r²SCAN predicts that a neutral O vacancy in Sr6ScAl(BO3)6 in R-3 has a net magnetic moment of the vacancy supercell relative to the pristine supercell of 0.00 Bohr magnetons.